Computed values

MnNi5As (P4/mmm, No. 123) by DFT-r2SCAN → real part of the dielectric function at 633 nm -5.7, ε″(633 nm) 26